Simulation summary

* FeK₂Ge₂O₆ (C222₁): PBE+U energy of formation -2.06 eV per atom
* SnInAg (Amm2): DFT-PBEsol (remark: doubtful) density of states within about 0.2 eV of the Fermi level 0.356 states/eV per atom
* PbNi₂Co₂Ge (P3m1): TPSS density of states within about 0.2 eV of the Fermi level 0.903 states/eV per atom
* SnTiBa₂O₆ (P4/mmm), -1.2% uniaxial strain along [001]: DFT (r2SCAN) lattice constant a 5.762 Å, lattice constant c 4.030 Å, density 6.669 g/cm³, mean distance to the nearest neighbour 2.171 Å, shortest distance from Ti to its first shell of neighbours 1.986 Å, longest distance from Ti to its first shell of neighbours 2.015 Å
* FeCoSi4 (R-3m): rev-vdW-DF2 density of states within about 0.2 eV of the Fermi level 0.601 states/eV per atom
* ZrGe₂SiO₈ (Pmmm): DFT-PBE volume 10.2 Å³ per atom
* Al₆Co₅Rh (P4/mmm): MACE-MPA-0 (machine-learned potential) bulk modulus 191 GPa
* Au2Si (P63/mmc): optB88-vdW density of states within about 0.2 eV of the Fermi level 0.273 states/eV per atom
* ReTaSe₃Te (P3m1): DFT (LDA) density of states within about 0.2 eV of the Fermi level 0.713 states/eV per atom, largest spin moment on one atom 0.000 μB
* Ag2Hg (P-6m2): PET-OMAD-S (machine-learned potential) (remark: without LO-TO splitting) top optical phonon 154 cm⁻¹
* CaLaSn6 (P4/mmm), +2% biaxial strain in the (110) plane, other dimensions held: PET-OMAD-S (machine-learned potential) energy relative to the unstrained cell 7.475 meV/atom, mean in-plane stress, positive in tension 2.175 GPa
* GaAl2As3 (P3m1): AM05 calculated smallest direct gap 1.097 eV
* ZrSrO₃ (P4mm), at 5 GPa: WC (remark: doubtful: it includes the strain energy of another functional's geometry) enthalpy relative to the Pm-3m structure -4.31 meV/atom
* SnZrSe₄, sheet, +2.4% uniaxial strain in its plane, at right angles to a shortest lattice vector: DFT (LDA) density of states within about 0.2 eV of the Fermi level 0.186 states/eV per atom, energy relative to the unstrained cell 3.469 meV/atom, uniaxial stress, positive in tension 1.235 N/m
* Li2TaNbO6 (Amm2): DFT-PBEsol volume 13.9 Å³ per atom
* GaN, -0.75% biaxial strain in the (0001) plane: GFN1-xTB (tight binding) energy relative to the unstrained cell 0.992 meV/atom, mean in-plane stress, positive in tension -1.650 GPa